Computed values

compound	method	remark	static dielectric constant
amorphous Hf21.7Al13.9O64.3	r2SCAN meta-GGA	a learned potential made the glass	15.4
amorphous arsenic-tellurium-sulfur (35 at.% As, 53 at.% Te and 12 at.% S)	r2SCAN meta-GGA	a learned potential made the glass	23.7
amorphous Si57Li23Zr20 oxide	r2SCAN meta-GGA	a learned potential made the glass	7.40
amorphous Zn24.6Si9.5W5.6O60.3	r2SCAN meta-GGA	a learned potential made the glass	9.82
amorphous In16.3Sn10.6Hf5.7Zn5.3O62.2	r2SCAN meta-GGA	a learned potential made the glass	15.2
amorphous Al37La37Hf26 oxide	r2SCAN meta-GGA	a learned potential made the glass	17.6
amorphous Si29.1Al12.5O21.6N36.8	r2SCAN meta-GGA	a learned potential made the glass	8.46
amorphous La85Hf15 oxide	r2SCAN meta-GGA	a learned potential made the glass	25.5
amorphous Ti16.4Ge13.5Ta3O67.2	r2SCAN meta-GGA	a learned potential made the glass	14.9
amorphous Sn69In22Si9 oxide	r2SCAN meta-GGA	a learned potential made the glass	14.5
amorphous ITZO (Zn:Sn:In = 75:20:5)	r2SCAN meta-GGA	a learned potential made the glass	13.8
amorphous Sn41In28Hf24Zn7 oxide	r2SCAN meta-GGA	a learned potential made the glass	16.6
amorphous Si55Mg45 oxide	r2SCAN meta-GGA	a learned potential made the glass	6.54
amorphous Si:H (37 at.% H, 1.960 g/cc)	r2SCAN meta-GGA	a learned potential made the glass	11.1
amorphous Sn63Al37 oxide	r2SCAN meta-GGA	a learned potential made the glass	12.5
amorphous La54Ti46 oxide	r2SCAN meta-GGA	a learned potential made the glass	24.0
amorphous SiB0.319C0.298N0.511 (2.261 g/cc)	r2SCAN meta-GGA	a learned potential made the glass	11.7
amorphous Si75Al19B6 oxynitride with 22% N	r2SCAN meta-GGA	a learned potential made the glass	5.00
amorphous Hf22.9Si8.6Sr2.7O65.8	r2SCAN meta-GGA	a learned potential made the glass	13.9
amorphous germanium-arsenic-tellurium (18 at.% Ge, 41 at.% As and 41 at.% Te)	r2SCAN meta-GGA	a learned potential made the glass	24.7
amorphous Zn22.2Ga9.4Si8.5In2.6O57.3	r2SCAN meta-GGA	a learned potential made the glass	9.87
amorphous indium-germanium-tellurium (20 at.% In, 17 at.% Ge and 63 at.% Te)	r2SCAN meta-GGA	a learned potential made the glass	26.4
amorphous Zn20.9Si11.7Ga9.2O58.2	r2SCAN meta-GGA	a learned potential made the glass	9.17
amorphous Y27.7Ti10.2O62	r2SCAN meta-GGA	a learned potential made the glass	22.2
amorphous Si21.1Y8.6Al6.1O64.2	r2SCAN meta-GGA	a learned potential made the glass	7.17
amorphous La54Hf24Al22 oxynitride with 48% N	r2SCAN meta-GGA	a learned potential made the glass	24.9
amorphous germanium-silicon-arsenic-selenium (9 at.% Ge, 29 at.% Si, 27 at.% As and 35 at.% Se)	r2SCAN meta-GGA	a learned potential made the glass	10.1
amorphous Si28.8Ca9.6O50.5N11.1	r2SCAN meta-GGA	a learned potential made the glass	7.44
amorphous germanium-antimony-tellurium-selenium (27 at.% Ge, 28 at.% Sb, 6 at.% Te and 39 at.% Se)	r2SCAN meta-GGA	a learned potential made the glass	29.0
amorphous Y25.4Hf16.2O33.8N24.5	r2SCAN meta-GGA	a learned potential made the glass	21.3
amorphous In37Ga32Zn31 oxide	r2SCAN meta-GGA	a learned potential made the glass	14.3
amorphous Ge40As17Se43	r2SCAN meta-GGA	a learned potential made the glass	17.4